DFT results

DFT (PBEsol) predicts that SiC [Cm] has an average of the 4 shortest interatomic distances from the C site of 1.758 Å.